Calculated properties

We ran r2SCAN on Cu3SbTe4 (C2/m) and found that its mean interatomic distance between copper and its 6 nearest neighbouring atoms is 2.860 Å. When ScPdCu2Ni2 (Imm2) is calculated with r2SCAN, the mean interatomic distance between copper and its 6 nearest neighbouring atoms is 2.395 Å.